crystal, symmetry, theory, result
tetragonal SnBi, "I-4m2, no. 119", "Eliashberg theory (on r2SCAN's linear response, with PBEsol's spin-orbit correction)", "electronic heat capacity coefficient calculated with r2SCAN, after any correction for spin-orbit interaction 5.85 mJ/(mol K²); anisotropic Eliashberg Tc with the r2SCAN functional (incl. SOC correction, if any) 6.1 K; λep 1.36; superconducting transition temperature from isotropic Eliashberg theory 6.0 K; spread of the SC gap Δ(k) over the FS (r2SCAN, incl. any SOC correction) 33 %; defect-free London length λL calculated with r2SCAN, including the spin-orbit correction if any 45 nm"
monoclinic Sc6S5, "C2/m, no. 12", r2SCAN with the coupling to phonons, "electronic heat capacity coefficient calculated with r2SCAN, after any correction for spin-orbit interaction 16.65 mJ/(mol K²)"
orthorhombic LaAg2Sb2, "Cmcm, no. 63", "Eliashberg theory (on r2SCAN's linear response, with PBEsol's spin-orbit correction)", "electronic heat capacity coefficient calculated with r2SCAN, after any correction for spin-orbit interaction 5.71 mJ/(mol K²); anisotropic Eliashberg Tc with the r2SCAN functional (incl. SOC correction, if any) 1.1 K; λep 0.53; r2SCAN-based isotropic Migdal–Eliashberg critical temperature corrected for spin-orbit interaction where applicable 0.7 K; defect-free London length λL calculated with r2SCAN, including the spin-orbit correction if any 62 nm; coherence length ξ of the defect-free superconductor from r2SCAN, with any correction for spin-orbit interaction 852 nm"
orthorhombic Hf3ZnN, "Cmcm, no. 63", "Eliashberg theory (on r2SCAN's linear response, with PBEsol's spin-orbit correction)", "electronic heat capacity coefficient calculated with r2SCAN, after any correction for spin-orbit interaction 10.86 mJ/(mol K²); anisotropic Eliashberg Tc with the r2SCAN functional (incl. SOC correction, if any) 1.1 K; λep 0.49; superconducting transition temperature from isotropic Eliashberg theory 1.0 K; spread of the SC gap Δ(k) over the FS (r2SCAN, incl. any SOC correction) 33 %; defect-free London length λL calculated with r2SCAN, including the spin-orbit correction if any 63 nm"
orthorhombic NaBa2O, "Cmme, no. 67", r2SCAN with the coupling to phonons, "electronic heat capacity coefficient calculated with r2SCAN, after any correction for spin-orbit interaction 5.20 mJ/(mol K²)"
rhombohedral ZrTiN2, "R-3m, no. 166", r2SCAN with the coupling to phonons, "electronic heat capacity coefficient calculated with r2SCAN, after any correction for spin-orbit interaction 6.63 mJ/(mol K²)"
orthorhombic Y2CuTe, "Cmcm, no. 63", "Eliashberg theory (on r2SCAN's linear response, with PBEsol's spin-orbit correction)", "electronic heat capacity coefficient calculated with r2SCAN, after any correction for spin-orbit interaction 5.72 mJ/(mol K²); anisotropic Eliashberg Tc with the r2SCAN functional (incl. SOC correction, if any) 0.4 K; λep 0.42; r2SCAN-based isotropic Migdal–Eliashberg critical temperature corrected for spin-orbit interaction where applicable 0.2 K; defect-free London length λL calculated with r2SCAN, including the spin-orbit correction if any 102 nm; coherence length ξ of the defect-free superconductor from r2SCAN, with any correction for spin-orbit interaction 1627 nm"
cubic Ti4CN3, "Pm-3m, no. 221", r2SCAN with the coupling to phonons, "electronic heat capacity coefficient calculated with r2SCAN, after any correction for spin-orbit interaction 10.71 mJ/(mol K²)"